| crystal | symmetry | method | ΔE_Q(⁵⁷Fe) [mm/s] |
|---|---|---|---|
| Ca2FePdO6 | P21/c | r2SCAN | 0.35 |